Computed values

Crystal, Space group, Case, Theory, Remark, Result
NbAl3, I4/mmm, "Cd migration by the vacancy mechanism, on Al's site, paired with a vacancy of Al", optB86b-vdW on r2SCAN geometries, the same calculation in r2SCAN missed its lab check, E_a for diffusion at constant c_v 0.96 eV
a 5-layer stack of WSe2 in AbA BcB CaC AbA BaB stacking, -, "sites lettered from the bottom, anions in capitals", optB86b-vdW, not checked against measurements; sensitive to the choice of valence shells, interlayer binding energy per unit area per interface 24.99 meV/Å²
H elimination from the amidinate complex Ir(Me-amd)(CO)2* to Ir(CH3NC(CH3)NCH2)(CO)2* + H* on the CH3-covered (6.2 per nm²) (111) face of iridium, -, "1.61 nm² cell, Me-amd: N,N'-dimethylacetamidinate", harmonic transition-state theory on optB88-vdW//rev-vdW-DF2, "the same calculation in rev-vdW-DF2 missed its lab check on clean surfaces' barriers; may be too fast, as any rise to the separated fragments isn't counted", "log10 of the forward rate coefficient in s⁻¹ at 200 °C 3.9; log10 of the forward rate coefficient in s⁻¹ at 300 °C 5.5; log10 of the forward rate coefficient in s⁻¹ at 400 °C 6.6; log10(reaction probability per collision from the gas) at 300 °C, site blocking by the layer ignored -0.5"
"AlEt3 adsorbed on Ge(100)-(2×1), with one OH and one H on each dimer, and every OH on the same side of the row", -, "molecular adsorption, coverage 0.78 nm⁻²", r2SCAN+rVV10, "at best metastable, as a reacted form is lower in r2SCAN+rVV10", adsorption-induced deformation energy of the surface 0.18 eV; molecular deformation energy on adsorption 0.36 eV; interaction energy between the distorted adsorbate and distorted surface -2.20 eV; nonlocal correlation contribution to the adsorption energy (dispersion) -0.50 eV
interstitial H near the Si3N4/Si(111) interface, -, "interface 1, depth 0.6 Å (a-Si3N4), coordinated by 1 N at charge +1 and by 1 Si at charge -1, E_F = Si VBM, H2 reference molecules", HISS, one site in one model; not checked against measurements, "formation energy, charge state -1 2.10 eV"
β-Si3N4(0001) with 6.0 NH2 and 6.0 NH per nm², -, "reaction N-Zr(NMe2)3* + NH3 + NH3 → N-Zr(NH2)(NMe2)2* + HNMe2 + NH3 (co-reactant's ligand exchange; following N-H* + Zr(NMe2)4 → N-Zr(NMe2)3* + HNMe2; the grafted Zr is bonded to one NH and one NH2 of the surface), 1.50 nm² cell", r2SCAN+rVV10, this method missed its lab check on barriers, "E_a (from the adsorbed state) 0.92 eV; ΔE_TS (vs. separated reactants) -0.06 eV; E_a,rev (from adsorbed products) 0.70 eV; overall activation energy (maximum energy increase from any state to any later state, including desorption) 1.25 eV"
zircon-type HfSiO4, -, Ar_i, DD-RSH-CAM, the carriers may be the host's own; a lower state may be missing; the guest may have taken a host atom's site; this method missed its lab check, q_max (stable charge states) 2 e
a shorted capacitor of polar (Pca21) Hf0.5Zr0.5O2 (001) between N-ended TiN(111) electrodes, -, "8 cation planes thick, ordered alloy, rock-salt TiN strained to fit the film, abrupt single-domain model, polarization counted from cubic fluorite, with 1 O removed for each outermost cation at its top interface", r2SCAN+rVV10, "not checked against measurements; an electrode reconstructed; such voltages were far off in lab checks, mostly with the wrong sign", "top-minus-bottom electron barrier asymmetry at D = 0, expressed as a voltage -1.33 V"
Si, Fd-3m, "cleavage fracture on (310) planes, cut within an atomic layer, leaving some of its atoms on each side", r2SCAN+rVV10 on r2SCAN geometries, "not checked against measurements; this cut was chosen for its relaxed work, and a flat one may break fewer bonds", sum of the unrelaxed surface energies of the two cleavage faces (γ_1 + γ_2) 4.97 J m-2; maximum traction under rigid separation (estimated at the r2SCAN peak-traction opening) 33.5 GPa
reaction Ru(cymene)(chd)* → Ru(cymene)* + chd* on Ru(0001) precovered with 10.1 H per nm², -, "1.59 nm² cell, chd: 1,3-cyclohexadiene, cymene: p-cymene", harmonic transition-state theory on RPBE//rev-vdW-DF2, "the layer rearranges into a higher form than its reference, and a lower one may exist; the search may have missed a lower arrangement of the layer; the path may rise further; any barrier to entering the layer is left out; only an estimate, as no saddle converged; may be too fast, as any rise to the separated fragments isn't counted", "log10(reaction probability per collision from the gas) at 300 °C, site blocking by the layer ignored -26.8"
"(-111) facet of monoclinic HfO2, bare before replacement of O by 2 Cl at 0.8 nm⁻²", -, "recoil ejection of HfCl2 from the surface, single trajectory, E_recoil = 17.1 eV, HfCl2 with its bridging ligands kicked collectively along the outward normal, 5 Hf–O + 3 Cl–Hf bonds to the surface, Hf depth 1.77 Å below the top atom, cell area 1.31 nm², 0 K", r2SCAN molecular dynamics, "may be off, as the trajectory didn't conserve energy well", ΔE_pot at 15.32 fs 2.07 eV; ΔE_pot at 31.73 fs 4.71 eV; ΔE_pot at 49.63 fs 6.31 eV; ΔE_pot at 70.63 fs 7.89 eV; ΔE_pot at 94.74 fs 8.91 eV; ΔE_pot at 125.02 fs 11.28 eV
"substrate-free Hf0.5Zr0.5O2 film 6 cation layers thick, cut parallel to the (100) plane of the antipolar Pbca crystal", -, "indexed with a = 10.0 Å, b = 5.2 Å, c = 5.1 Å, Hf and Zr on alternating planes, each surface with 1 added O in peroxide form per 27 Å²", r2SCAN+rVV10, not checked against measurements; the k-mesh can miss a band edge, "electron affinity (EA) based on the bulk conduction band edge, averaged over the top and bottom surfaces 3.35 eV"
the reaction cyclo[C(CHC)CH(O)CHCCH]* → CHCCHCH(O)CCHC* on Rh(100), -, -, RPBE//rev-vdW-DF2, -, activation barrier relative to the adsorbed reactant 0.67 eV
amorphous In-Ga-Zn oxide (In:Ga:Zn = 1:3:6), -, "Zn atom (bonded to 3 O and 1 H; to 4 O without the defect; 1.75 Å from the defect) at an O vacancy holding one H (charge +1; as H on metal; the missing O was bonded to 1 Ga and 3 Zn; nearest metals Zn at 1.6 Å, Ga at 2.3 Å, Zn at 2.5 Å, Ga at 3.0 Å and Zn at 3.2 Å)", LAK on r2SCAN geometries, such values missed their lab check; a learned potential made the glass, C_Q (e²qQ/h) of ⁶⁷Zn -15.0 MHz
gas-phase ion-pair formation e⁻ + CoCp(SMe2) → CoCp⁻ + Me2S⁺ + e⁻, -, -, r2SCAN-D4//ωB97X-D3(BJ), not checked against measurements; a structure keeps a stray imaginary mode, thermodynamic threshold (T = 0 K) 9.10 eV
amorphous In-Zn oxide (In:Zn = 1:2), -, "Zn atom (bonded to 5 O; to 4 O without the defect; 2.56 Å from the defect) at interstitial H (charge +1; as a hydroxyl; nearest metals Zn at 2.4 Å, Zn at 2.5 Å, Zn at 2.6 Å, Zn at 2.7 Å and In at 2.7 Å)", r2SCAN, "such values missed their lab check; a learned potential made the glass; the sign means little, as η is near 1", C_Q (e²qQ/h) of ⁶⁷Zn -12.0 MHz; asymmetry parameter η of the electric field gradient tensor 1